wurtzite AlN [P6_3mc], Al-site Ca neighboring N-site C (Ca(Al)–C(N)), charge +1, spin 1/2, about Cs symmetry, nucleus: N with 4 Al at 1.87 to 1.90 Å, 5.18 Å from the atom with the most spin
functional: r2SCAN on HSE06 geometries
remark: this charge is never the stable one
e²Qq/h (¹⁴N): 0.38 MHz
N↑ − N↓ in the atom's Voronoi cell: -0.052 electrons

hexagonal GaN, Ga-site Sr (Sr(Ga)), charge 0, spin 1/2, about Cs symmetry, nucleus: N with 4 Ga at 1.92 to 1.96 Å, 2.82 Å from the atom with the most spin, mean of 2 alike
functional: r2SCAN on HSE06 geometries
e²Qq/h (¹⁴N): 0.20 MHz
N↑ − N↓ in the atom's Voronoi cell: 0.056 electrons

h-BN, B monovacancy neighboring a N antisite on the B site (V(B)–N(B)), at the measured lattice, charge +1, spin 1, about C2v symmetry, nucleus: N with 1 N at 1.36 Å and 2 B at 1.44 to 1.45 Å, 1.36 Å from the atom with the most spin, mean of 2 alike
functional: r2SCAN on HSE06 geometries
e²Qq/h (¹⁴N): 3.42 MHz
N↑ − N↓ in the atom's Voronoi cell: 0.092 electrons